Simulation summary

GeSb2Se4, sheet
functional: MS2
remark: doubtful: it includes the strain energy of another functional's geometry
E_form: -0.19 eV atom⁻¹